Calculated properties

* monoclinic SnZnCu₂Te₂Se₂ (C2), neutral Zn vacancy: r²SCAN change in net magnetic moment per vacancy 0.00 μ_B
* TiV2N (I4/mmm), neutral N vacancy: r²SCAN change in net magnetic moment per vacancy 1.24 μ_B
* tetragonal Ir₅Mg₂B₂As (P4/mbm), neutral Mg vacancy: r²SCAN change in net magnetic moment per vacancy 0.00 μ_B
* La2Ir3Al (R-3m), neutral Ir vacancy: r²SCAN change in net magnetic moment per vacancy 0.00 μ_B
* orthorhombic InZr₄N₂ (Cmcm), neutral N vacancy: r²SCAN change in net magnetic moment per vacancy 0.00 μ_B
* cubic YGd₃O₆ (Ia-3), neutral O vacancy: r²SCAN change in net magnetic moment per vacancy 0.00 μ_B
* tetragonal Tl₃Ho₂ (P4/m), neutral Tl vacancy: r²SCAN (remark: 4f moments left out) change in net magnetic moment per vacancy 0.00 μ_B
* Cd3Te2Se (Cmc21), neutral Cd vacancy: r2SCAN+rVV10 change in net magnetic moment per vacancy 0.00 μ_B
* arsenopyrite-type RuAsS, neutral As vacancy: r²SCAN change in net magnetic moment per vacancy 0.94 μ_B
* monoclinic MnZnSi₂O₆ (C2/c), neutral Mn vacancy: r2SCAN+U change in net magnetic moment per vacancy 7 μ_B
* orthorhombic ZrGe (zirconium monogermanide) (Pnma), neutral Zr vacancy: r²SCAN change in net magnetic moment per vacancy 0.00 μ_B
* Fe3Ni4Ga (I4/mmm), neutral Ni vacancy: r²SCAN change in net magnetic moment per vacancy -0.62 μ_B
* V3Mn4Al (Im-3m), neutral Mn vacancy: r²SCAN change in net magnetic moment per vacancy -3.24 μ_B
* tetragonal CrGaNiO₄ (P4₁22), neutral O vacancy: r²SCAN change in net magnetic moment per vacancy 0.00 μ_B
* monoclinic Mn₃Ni₂O₈ (C2/m), neutral Ni vacancy: r2SCAN+U change in net magnetic moment per vacancy 1.83 μ_B
* orthorhombic Al₂Cu₅Pt (Pbam), neutral Al vacancy: r²SCAN change in net magnetic moment per vacancy 0.00 μ_B
* monoclinic Fe₄Mn₄MgBa₇O₂₄ (Cm), neutral O vacancy: r²SCAN change in net magnetic moment per vacancy 2 μ_B
* monoclinic FeMn₂Sr₈N₈ (C2/m), neutral N vacancy: r²SCAN change in net magnetic moment per vacancy 1 μ_B
* IrAsSe (P213), neutral Se vacancy: r2SCAN+rVV10 change in net magnetic moment per vacancy 0.00 μ_B
* Sr2PdZn (Amm2), neutral Sr vacancy: r2SCAN+rVV10 change in net magnetic moment per vacancy 0.00 μ_B
* MnFe7 (I4/mmm), neutral Fe vacancy: r²SCAN change in net magnetic moment per vacancy -1.59 μ_B
* rocksaline MoMgN₂, neutral Mg vacancy: r²SCAN change in net magnetic moment per vacancy 0.00 μ_B
* LaAuBi2 (P4/nmm), neutral Bi vacancy: r²SCAN change in net magnetic moment per vacancy 0.00 μ_B
* AgCdGaTe3 (Cm), neutral Cd vacancy: r2SCAN+rVV10 change in net magnetic moment per vacancy 0.00 μ_B